| crystal | space group | system | method | calculated widest gap near the Fermi level [eV] | calculated gap between filled and empty levels [eV] |
|---|---|---|---|---|---|
| barium nitride hydride | R3m | P replacing N, 1-in-7 replacement | B3LYP | 2.741 | 2.741 |
| Ba4As2ClI | P2/m | neutral Cl-on-As antisite (site 1 of 2), 32-atom cell | HSE06 | 1.681 | 0.000 |
| lutetium silver telluride (LuAgTe₂) | P-3m1 | Se replacing Te, 1-in-18 replacement | HSE06 | 1.311 | 1.311 |
| indium gallium selenide (InGa₃Se₄) | - | Si replacing Ga (site 1 of 3) in a sheet, with 8.33% silicon | HSE06 | 2.209 | 0.000 |